Calculated properties

hydrogen interstitial close to the amorphous Al2O3/amorphous Si3N4 interface, 2.4 Å into the amorphous Si3N4 from interface 2, bonded to 1 N at charge +1, bonded to 1 Si at charge -1 by HISS (remark: one site in one model; shallow levels aren't counted; its depth differs with its charge) → stable defect charge at EF − EV = 0, with EV that of a-Si3N4 1 e, q(EF = E_CBM), a-Si3N4 -1 e
interstitial C near the interface of SiO2 on Si3N4, 1.3 Å into the amorphous SiO2 from interface 2, bonded to 1 N + 1 O + 1 Si at charge +2, bonded to 1 O + 2 Si at charge -2 by TASK (remark: one site in one model; shallow levels aren't counted; the defect moves or rebonds away from this site) → stable defect charge at EF − EV = 0, with EV that of a-Si3N4 0.00 e, q(EF = E_CBM), a-Si3N4 -2 e